Simulation summary

Conduction-band electrons in BiB4O6(OH)3 (space group P-1) was studied in HSE06 + spin-orbit coupling (remark: The electrons are so heavy that they may hop rather than move in bands, which the calculation assumes), where its Seebeck coefficient α for a doping density of 1e+18/cm³ at 900 K equals -752 μV/K, its Seebeck coefficient α for a doping density of 1e+19/cm³ at 900 K equals -554 μV/K, its Seebeck coefficient α for a doping density of 1e+20/cm³ at 900 K equals -355 μV/K and its Seebeck coefficient α for a doping density of 1e+21/cm³ at 900 K equals -151 μV/K.

Within r²SCAN + spin-orbit coupling, hole transport in Rb2PO3F (space group Pnma) (remark: The holes are so heavy that they may hop rather than move in bands, which the calculation assumes) is found to have a Seebeck coefficient α for a doping density of 1e+18/cm³ at 900 K of 794 μV/K, a Seebeck coefficient α for a doping density of 1e+19/cm³ at 900 K of 596 μV/K, a Seebeck coefficient α for a doping density of 1e+20/cm³ at 900 K of 397 μV/K and a Seebeck coefficient α for a doping density of 1e+21/cm³ at 900 K of 195 μV/K.

Within r²SCAN + spin-orbit coupling, electrons in CdO (space group F-43m) (remark: The undoped crystal's own electrons and holes change the coefficient by 10 μV/K or more up to 10¹⁸ per cm³ at 300 K, up to 10¹⁹ at 600 K and up to 10¹⁹ at 900 K, and the second set's often at heavier doping and lower temperature too. Those values hang on the gap, and on giving electrons and holes the same relaxation time. r2SCAN usually makes a gap too narrow. HSE06 gives these bands a gap of 0.97 eV) is found to have a Seebeck coefficient α for a doping density of 1e+18/cm³ at 900 K of -69 μV/K and a Seebeck coefficient α for a doping density of 1e+19/cm³ at 900 K of -81 μV/K.

Within HSE06 + spin-orbit coupling, hole transport in BaSrAuP (space group F-43m) is found to have a Seebeck coefficient α for a doping density of 1e+18/cm³ at 900 K of 309 μV/K, a Seebeck coefficient α for a doping density of 1e+19/cm³ at 900 K of 504 μV/K, a Seebeck coefficient α for a doping density of 1e+20/cm³ at 900 K of 319 μV/K and a Seebeck coefficient α for a doping density of 1e+21/cm³ at 900 K of 148 μV/K.

Within r²SCAN + spin-orbit coupling, hole transport in Na2PdP2O7 (space group C2/c) (remark: The holes are so heavy that they may hop rather than move in bands, which the calculation assumes) is found to have a Seebeck coefficient α for a doping density of 1e+18/cm³ at 900 K of 820 μV/K, a Seebeck coefficient α for a doping density of 1e+19/cm³ at 900 K of 622 μV/K, a Seebeck coefficient α for a doping density of 1e+20/cm³ at 900 K of 424 μV/K and a Seebeck coefficient α for a doping density of 1e+21/cm³ at 900 K of 222 μV/K.

Conduction-band electrons in C16H16I2O14Zn2 (space group C2) was studied in HSE06 + spin-orbit coupling (remark: The electrons are so heavy that they may hop rather than move in bands, which the calculation assumes), where its Seebeck coefficient α for a doping density of 1e+18/cm³ at 900 K equals -740 μV/K, its Seebeck coefficient α for a doping density of 1e+19/cm³ at 900 K equals -542 μV/K, its Seebeck coefficient α for a doping density of 1e+20/cm³ at 900 K equals -342 μV/K and its Seebeck coefficient α for a doping density of 1e+21/cm³ at 900 K equals -137 μV/K.

Hole transport in ZnTaO3F (space group P-1) was studied in r²SCAN + spin-orbit coupling, where its Seebeck coefficient α for a doping density of 1e+18/cm³ at 900 K equals 834 μV/K, its Seebeck coefficient α for a doping density of 1e+19/cm³ at 900 K equals 636 μV/K, its Seebeck coefficient α for a doping density of 1e+20/cm³ at 900 K equals 438 μV/K and its Seebeck coefficient α for a doping density of 1e+21/cm³ at 900 K equals 243 μV/K.

Within r²SCAN + spin-orbit coupling, hole transport in InPS4 (space group I-4) is found to have a Seebeck coefficient α for a doping density of 1e+18/cm³ at 900 K of 755 μV/K, a Seebeck coefficient α for a doping density of 1e+19/cm³ at 900 K of 557 μV/K, a Seebeck coefficient α for a doping density of 1e+20/cm³ at 900 K of 362 μV/K and a Seebeck coefficient α for a doping density of 1e+21/cm³ at 900 K of 186 μV/K.

Hole transport in orthorhombic CaBr2 was studied in HSE06 + spin-orbit coupling, where its Seebeck coefficient α for a doping density of 1e+18/cm³ at 900 K equals 749 μV/K, its Seebeck coefficient α for a doping density of 1e+19/cm³ at 900 K equals 551 μV/K, its Seebeck coefficient α for a doping density of 1e+20/cm³ at 900 K equals 359 μV/K and its Seebeck coefficient α for a doping density of 1e+21/cm³ at 900 K equals 196 μV/K.

Holes in Mg4CdS5 (space group I-4m2) was studied in r²SCAN + spin-orbit coupling, where its Seebeck coefficient α for a doping density of 1e+18/cm³ at 900 K equals 774 μV/K, its Seebeck coefficient α for a doping density of 1e+19/cm³ at 900 K equals 576 μV/K, its Seebeck coefficient α for a doping density of 1e+20/cm³ at 900 K equals 378 μV/K and its Seebeck coefficient α for a doping density of 1e+21/cm³ at 900 K equals 181 μV/K.

Within HSE06 + spin-orbit coupling, hole transport in BaCu2GeSeS3 (space group P1) is found to have a Seebeck coefficient α for a doping density of 1e+18/cm³ at 900 K of 581 μV/K, a Seebeck coefficient α for a doping density of 1e+19/cm³ at 900 K of 384 μV/K, a Seebeck coefficient α for a doping density of 1e+20/cm³ at 900 K of 196 μV/K and a Seebeck coefficient α for a doping density of 1e+21/cm³ at 900 K of 62 μV/K.

Within HSE06 + spin-orbit coupling, conduction-band electrons in Y3In3ZrSe8 (space group R-3m) is found to have a Seebeck coefficient α for a doping density of 1e+18/cm³ at 900 K of 118 μV/K, a Seebeck coefficient α for a doping density of 1e+19/cm³ at 900 K of -270 μV/K, a Seebeck coefficient α for a doping density of 1e+20/cm³ at 900 K of -243 μV/K and a Seebeck coefficient α for a doping density of 1e+21/cm³ at 900 K of -106 μV/K.

Within r²SCAN + spin-orbit coupling, conduction-band electrons in TaP (space group I41md) (remark: The undoped crystal's own electrons and holes change the coefficient by 10 μV/K or more up to 10²⁰ per cm³ at 300 K, up to 10²⁰ at 600 K and up to 10²¹ at 900 K, and the second set's often at heavier doping and lower temperature too. Those values hang on the overlap, and on giving electrons and holes the same relaxation time. r2SCAN can close a real gap. HSE06 gives these bands no gap) is found to have a Seebeck coefficient α for a doping density of 1e+18/cm³ at 900 K of -22 μV/K, a Seebeck coefficient α for a doping density of 1e+19/cm³ at 900 K of -25 μV/K, a Seebeck coefficient α for a doping density of 1e+20/cm³ at 900 K of -47 μV/K and a Seebeck coefficient α for a doping density of 1e+21/cm³ at 900 K of -111 μV/K.

Within r²SCAN + spin-orbit coupling, conduction-band electrons in SrAuScSe3 (space group P21/m) (remark: The undoped crystal's own electrons and holes change the coefficient by 10 μV/K or more up to 10¹⁹ per cm³ at 300 K, up to 10²⁰ at 600 K and up to 10²⁰ at 900 K, and the second set's often at heavier doping and lower temperature too. Those values hang on the gap, and on giving electrons and holes the same relaxation time. r2SCAN usually makes a gap too narrow. HSE06 gives these bands a gap of 0.50 eV) is found to have a Seebeck coefficient α for a doping density of 1e+18/cm³ at 900 K of -21 μV/K, a Seebeck coefficient α for a doping density of 1e+19/cm³ at 900 K of -34 μV/K and a Seebeck coefficient α for a doping density of 1e+20/cm³ at 900 K of -110 μV/K.

Hole transport in Zn(NH3)CO3 (space group Pna21) was studied in r²SCAN + spin-orbit coupling, where its Seebeck coefficient α for a doping density of 1e+18/cm³ at 900 K equals 819 μV/K, its Seebeck coefficient α for a doping density of 1e+19/cm³ at 900 K equals 621 μV/K, its Seebeck coefficient α for a doping density of 1e+20/cm³ at 900 K equals 422 μV/K and its Seebeck coefficient α for a doping density of 1e+21/cm³ at 900 K equals 224 μV/K.

Electrons in Hg2CdTeSe2 (space group Cmc21) was studied in r²SCAN + spin-orbit coupling (remark: The undoped crystal's own electrons and holes change the coefficient by 10 μV/K or more up to 10¹⁸ per cm³ at 300 K, up to 10¹⁸ at 600 K and up to 10¹⁹ at 900 K, and the second set's often at heavier doping and lower temperature too. Those values hang on the gap, and on giving electrons and holes the same relaxation time. r2SCAN usually makes a gap too narrow. HSE06 gives these bands a gap of 0.29 eV), where its Seebeck coefficient α for a doping density of 1e+18/cm³ at 900 K equals -83 μV/K and its Seebeck coefficient α for a doping density of 1e+19/cm³ at 900 K equals -94 μV/K.

Holes in La2ZrO5 (space group Pnma) was studied in HSE06 + spin-orbit coupling, where its Seebeck coefficient α for a doping density of 1e+18/cm³ at 900 K equals 800 μV/K, its Seebeck coefficient α for a doping density of 1e+19/cm³ at 900 K equals 602 μV/K, its Seebeck coefficient α for a doping density of 1e+20/cm³ at 900 K equals 404 μV/K and its Seebeck coefficient α for a doping density of 1e+21/cm³ at 900 K equals 208 μV/K.

Hole transport in Ca5(BO3)3F (space group Cm) was studied in HSE06 + spin-orbit coupling, where its Seebeck coefficient α for a doping density of 1e+18/cm³ at 900 K equals 790 μV/K, its Seebeck coefficient α for a doping density of 1e+19/cm³ at 900 K equals 591 μV/K, its Seebeck coefficient α for a doping density of 1e+20/cm³ at 900 K equals 392 μV/K and its Seebeck coefficient α for a doping density of 1e+21/cm³ at 900 K equals 192 μV/K.

Hole transport in C4H10CaN2O10 (space group C2/c) was studied in HSE06 + spin-orbit coupling (remark: The holes are so heavy that they may hop rather than move in bands, which the calculation assumes), where its Seebeck coefficient α for a doping density of 1e+18/cm³ at 900 K equals 776 μV/K, its Seebeck coefficient α for a doping density of 1e+19/cm³ at 900 K equals 578 μV/K, its Seebeck coefficient α for a doping density of 1e+20/cm³ at 900 K equals 379 μV/K and its Seebeck coefficient α for a doping density of 1e+21/cm³ at 900 K equals 174 μV/K.

Holes in ThAs2 (space group Pnma) was studied in HSE06 + spin-orbit coupling, where its Seebeck coefficient α for a doping density of 1e+18/cm³ at 900 K equals 35 μV/K, its Seebeck coefficient α for a doping density of 1e+19/cm³ at 900 K equals 37 μV/K, its Seebeck coefficient α for a doping density of 1e+20/cm³ at 900 K equals 58 μV/K and its Seebeck coefficient α for a doping density of 1e+21/cm³ at 900 K equals 62 μV/K.

Within r²SCAN + spin-orbit coupling, holes in NaTbS2 (space group R-3m) is found to have a Seebeck coefficient α for a doping density of 1e+18/cm³ at 900 K of 771 μV/K, a Seebeck coefficient α for a doping density of 1e+19/cm³ at 900 K of 573 μV/K, a Seebeck coefficient α for a doping density of 1e+20/cm³ at 900 K of 377 μV/K and a Seebeck coefficient α for a doping density of 1e+21/cm³ at 900 K of 193 μV/K.

Within HSE06 + spin-orbit coupling, hole transport in MgIn2O4 (space group Imma) is found to have a Seebeck coefficient α for a doping density of 1e+18/cm³ at 900 K of 885 μV/K, a Seebeck coefficient α for a doping density of 1e+19/cm³ at 900 K of 687 μV/K, a Seebeck coefficient α for a doping density of 1e+20/cm³ at 900 K of 488 μV/K and a Seebeck coefficient α for a doping density of 1e+21/cm³ at 900 K of 291 μV/K.

Within r²SCAN + spin-orbit coupling, conduction-band electrons in Mg2ZrO4 (space group C2/m) is found to have a Seebeck coefficient α for a doping density of 1e+18/cm³ at 900 K of -693 μV/K, a Seebeck coefficient α for a doping density of 1e+19/cm³ at 900 K of -496 μV/K, a Seebeck coefficient α for a doping density of 1e+20/cm³ at 900 K of -303 μV/K and a Seebeck coefficient α for a doping density of 1e+21/cm³ at 900 K of -142 μV/K.

Conduction-band electrons in Hg2CdS3 (space group Cc) was studied in HSE06 + spin-orbit coupling, where its Seebeck coefficient α for a doping density of 1e+18/cm³ at 900 K equals -349 μV/K and its Seebeck coefficient α for a doping density of 1e+19/cm³ at 900 K equals -172 μV/K.

Within HSE06 + spin-orbit coupling, hole transport in HgZnS2 (space group Pmn21) is found to have a Seebeck coefficient α for a doping density of 1e+18/cm³ at 900 K of 669 μV/K, a Seebeck coefficient α for a doping density of 1e+19/cm³ at 900 K of 472 μV/K, a Seebeck coefficient α for a doping density of 1e+20/cm³ at 900 K of 278 μV/K and a Seebeck coefficient α for a doping density of 1e+21/cm³ at 900 K of 123 μV/K.

Hole transport in OsSbSe (space group P21/c) was studied in HSE06 + spin-orbit coupling, where its Seebeck coefficient α for a doping density of 1e+18/cm³ at 900 K equals 773 μV/K, its Seebeck coefficient α for a doping density of 1e+19/cm³ at 900 K equals 576 μV/K, its Seebeck coefficient α for a doping density of 1e+20/cm³ at 900 K equals 378 μV/K and its Seebeck coefficient α for a doping density of 1e+21/cm³ at 900 K equals 184 μV/K.

Hole transport in CuGa2AsS2 (space group I-4m2) was studied in r²SCAN + spin-orbit coupling (remark: The undoped crystal's own electrons and holes change the coefficient by 10 μV/K or more up to 10¹⁹ per cm³ at 600 K and up to 10¹⁹ at 900 K, and the second set's often at heavier doping and lower temperature too. Those values, of which some even have their sign reversed, hang on the gap, and on giving electrons and holes the same relaxation time. r2SCAN usually makes a gap too narrow. HSE06 gives these bands a gap of 1.14 eV), where its Seebeck coefficient α for a doping density of 1e+18/cm³ at 900 K equals -115 μV/K, its Seebeck coefficient α for a doping density of 1e+19/cm³ at 900 K equals 166 μV/K, its Seebeck coefficient α for a doping density of 1e+20/cm³ at 900 K equals 326 μV/K and its Seebeck coefficient α for a doping density of 1e+21/cm³ at 900 K equals 158 μV/K.

Within r²SCAN + spin-orbit coupling, conduction-band electrons in Nb3Sb2Te5 (space group I-43m) (remark: The undoped crystal's own electrons and holes change the coefficient by 10 μV/K or more up to 10¹⁹ per cm³ at 900 K, and the second set's often at heavier doping and lower temperature too. Those values hang on the gap, and on giving electrons and holes the same relaxation time. r2SCAN usually makes a gap too narrow. HSE06 gives these bands a gap of 1.17 eV) is found to have a Seebeck coefficient α for a doping density of 1e+18/cm³ at 900 K of -180 μV/K, a Seebeck coefficient α for a doping density of 1e+19/cm³ at 900 K of -496 μV/K, a Seebeck coefficient α for a doping density of 1e+20/cm³ at 900 K of -323 μV/K and a Seebeck coefficient α for a doping density of 1e+21/cm³ at 900 K of -130 μV/K.

Conduction-band electrons in Mg2SeS (space group P-4m2) was studied in HSE06 + spin-orbit coupling, where its Seebeck coefficient α for a doping density of 1e+18/cm³ at 900 K equals -468 μV/K, its Seebeck coefficient α for a doping density of 1e+19/cm³ at 900 K equals -274 μV/K and its Seebeck coefficient α for a doping density of 1e+20/cm³ at 900 K equals -117 μV/K.

Hole transport in BaCaSiS4 (space group P21/m) was studied in r²SCAN + spin-orbit coupling, where its Seebeck coefficient α for a doping density of 1e+18/cm³ at 900 K equals 730 μV/K, its Seebeck coefficient α for a doping density of 1e+19/cm³ at 900 K equals 532 μV/K, its Seebeck coefficient α for a doping density of 1e+20/cm³ at 900 K equals 335 μV/K and its Seebeck coefficient α for a doping density of 1e+21/cm³ at 900 K equals 150 μV/K.

Conduction-band electrons in Sr2V2O7 (space group C2/m) was studied in HSE06 + spin-orbit coupling, where its Seebeck coefficient α for a doping density of 1e+18/cm³ at 900 K equals -825 μV/K, its Seebeck coefficient α for a doping density of 1e+19/cm³ at 900 K equals -627 μV/K, its Seebeck coefficient α for a doping density of 1e+20/cm³ at 900 K equals -429 μV/K and its Seebeck coefficient α for a doping density of 1e+21/cm³ at 900 K equals -231 μV/K.

Within r²SCAN + spin-orbit coupling, hole transport in Cs2Pd3S4 (space group Fmmm) (remark: The undoped crystal's own electrons and holes change the coefficient by 10 μV/K or more up to 10¹⁸ per cm³ at 900 K, and the second set's often at heavier doping and lower temperature too. Those values hang on the gap, and on giving electrons and holes the same relaxation time. r2SCAN usually makes a gap too narrow. HSE06 gives these bands a gap of 2.35 eV) is found to have a Seebeck coefficient α for a doping density of 1e+18/cm³ at 900 K of 724 μV/K, a Seebeck coefficient α for a doping density of 1e+19/cm³ at 900 K of 618 μV/K, a Seebeck coefficient α for a doping density of 1e+20/cm³ at 900 K of 421 μV/K and a Seebeck coefficient α for a doping density of 1e+21/cm³ at 900 K of 226 μV/K.